Calculated properties

formula	space group	functional	result
Ni3Co4Pt	P3m1	PET-OMat-S (machine-learned potential)	compression modulus 203 GPa
ordered ZnSe0.2Te0.8	Cm	LDA	me* 0.08 m_0